Computed values

| crystal | case | method | remark | ΔEB(Ti 2p3/2) relative to the substrate line [eV] |
|---|---|---|---|---|
| clean (100)-oriented TiN surface | surface Ti atom (bonded to 5 N, and to C of the adsorbate; 0.1 Å below the adsorbate-free surface's top heavy atom) beside intact adsorbed GaEt3, coverage 0.86 per nm² | RPBE ΔSCF on r2SCAN+rVV10 geometries | its lab check passed, but had no case like this | 0.05 |